Task: estimate the r2SCAN result for PdZn4 in Cmmm.
Answer: interband ε_2 at 3 eV 14 and interband ε_2 at 5 eV 5.1

Task: estimate the r2SCAN result for Sc2Rh3Si5 in C2/c.
Answer: interband ε_2 at 0.5 eV 54, interband ε_2 at 0.75 eV 34, interband ε_2 at 1 eV 27, interband ε_2 at 1.25 eV 23, interband ε_2 at 1.5 eV 21 and interband ε_2 at 2 eV 18

Q: What does r2SCAN give for ScAl2 in P6_3/mmc?
A: The interband ε_2 at 3 eV is 15 and the interband ε_2 at 5 eV is 9.9.

Q: What does r2SCAN give for Sc4Ni3Al16 in P4/mmm?
A: The interband ε_2 at 3 eV is 17 and the interband ε_2 at 5 eV is 9.4.

Task: estimate the r2SCAN result for Cu15Si4 in I-43d.
Answer: interband ε_2 at 0.5 eV 119, interband ε_2 at 0.75 eV 77, interband ε_2 at 1 eV 46, interband ε_2 at 1.25 eV 26, interband ε_2 at 1.5 eV 18 and interband ε_2 at 2 eV 16

Task: estimate the r2SCAN result for YCuAgSi2 in I-4m2.
Answer: interband ε_2 at 3 eV 14 and interband ε_2 at 5 eV 9.9

Task: estimate the r2SCAN result for Sc5Sn3Se in P63/mcm.
Answer: interband ε_2 at 0.5 eV 47, interband ε_2 at 0.75 eV 32, interband ε_2 at 1 eV 24, interband ε_2 at 1.25 eV 17, interband ε_2 at 1.5 eV 17 and interband ε_2 at 2 eV 19

Task: estimate the r2SCAN+rVV10 result for C20H20F6PS12 in P1.
Answer: interband ε_2 at 0.5 eV 0.90, interband ε_2 at 0.75 eV 1.1, interband ε_2 at 1 eV 0.03, interband ε_2 at 1.25 eV 1.7, interband ε_2 at 1.5 eV 1.4 and interband ε_2 at 2 eV 0.09

Q: What does r2SCAN give for TiPd8Zn2 in C2/m?
A: The interband ε_2 at 0.5 eV is 74, the interband ε_2 at 0.75 eV is 56, the interband ε_2 at 1 eV is 51, the interband ε_2 at 1.25 eV is 43, the interband ε_2 at 1.5 eV is 41 and the interband ε_2 at 2 eV is 31.

Task: estimate the r2SCAN result for Cu2PtSi in Immm.
Answer: interband ε_2 at 0.5 eV 39, interband ε_2 at 0.75 eV 21, interband ε_2 at 1 eV 14, interband ε_2 at 1.25 eV 14, interband ε_2 at 1.5 eV 16 and interband ε_2 at 2 eV 18

Task: estimate the r2SCAN+rVV10 result for AgPu2S4 in Fd-3m.
Answer: interband ε_2 at 3 eV 3.5 and interband ε_2 at 5 eV 5.5

Q: What does r2SCAN give for LaRhAl4 in Pmma?
A: The interband ε_2 at 0.5 eV is 20, the interband ε_2 at 0.75 eV is 22, the interband ε_2 at 1 eV is 26, the interband ε_2 at 1.25 eV is 34, the interband ε_2 at 1.5 eV is 37 and the interband ε_2 at 2 eV is 29.